Simulation summary

## antifluorite PbMg2, +1.5% uniaxial strain along [001]
EAM (force field) results
remark: without LO-TO splitting
top optical phonon: 160 cm⁻¹